{"formula": "CoNi4Rh4", "sg": "I4/mmm", "xc": "r²SCAN", "mean Bader charge (Co) [e]": 0.36, "mean Bader charge (Ni) [e]": 0.12, "mean Bader charge (Rh) [e]": -0.21}
{"formula": "tetragonal Ba8As5H", "sg": "I-4, #82", "xc": "r2SCAN+rVV10", "mean Bader charge (Ba) [e]": 1.26, "mean Bader charge (As) [e]": -1.86, "mean Bader charge (H) [e]": -0.79}
{"formula": "monoclinic Mg2AuZn6", "sg": "C2/m, #12", "xc": "r²SCAN", "mean Bader charge (Mg) [e]": 1.55, "mean Bader charge (Au) [e]": -2.12, "mean Bader charge (Zn) [e]": -0.17}
{"formula": "MgAu3", "sg": "I4/mmm", "xc": "r²SCAN", "mean Bader charge (Mg) [e]": 1.65, "mean Bader charge (Au) [e]": -0.55}
{"formula": "monoclinic C13H11N3O3", "sg": "Pc, #7", "xc": "r2SCAN+rVV10", "mean Bader charge (C) [e]": 0.15, "mean Bader charge (H) [e]": 0.17, "mean Bader charge (O) [e]": -0.76, "mean Bader charge (N) [e]": -0.48}
{"formula": "La4In5Ge2", "sg": "P2/m", "xc": "r²SCAN", "mean Bader charge (La) [e]": 1.38, "mean Bader charge (In) [e]": -0.66, "mean Bader charge (Ge) [e]": -1.10}
{"formula": "monoclinic MnGeS3", "sg": "P21/c, #14", "xc": "r2SCAN+rVV10", "mean Bader charge (Mn) [e]": 1.24, "mean Bader charge (Ge) [e]": 1.42, "mean Bader charge (S) [e]": -0.89}
{"formula": "tetragonal FeIr3Al4", "sg": "I4/mmm, #139", "xc": "r²SCAN", "mean Bader charge (Fe) [e]": -0.93, "mean Bader charge (Ir) [e]": -2.67, "mean Bader charge (Al) [e]": 2.24}
{"formula": "CoN", "sg": "F-43m", "xc": "r²SCAN", "mean Bader charge (Co) [e]": 1.11, "mean Bader charge (N) [e]": -1.11}
{"formula": "orthorhombic Sc2CuAl3", "sg": "Pmm2, #25", "xc": "r²SCAN", "mean Bader charge (Sc) [e]": 1.43, "mean Bader charge (Cu) [e]": -1.68, "mean Bader charge (Al) [e]": -0.39}
{"formula": "monoclinic Cs3Pa2UAs6", "sg": "C2/m, #12", "xc": "r2SCAN+rVV10", "mean Bader charge (Cs) [e]": 0.73, "mean Bader charge (Pa) [e]": 1.91, "mean Bader charge (U) [e]": 1.75, "mean Bader charge (As) [e]": -1.29}
{"formula": "rhombohedral CuVS2", "sg": "R3m, #160", "xc": "r²SCAN", "mean Bader charge (Cu) [e]": 0.55, "mean Bader charge (V) [e]": 1.41, "mean Bader charge (S) [e]": -0.98}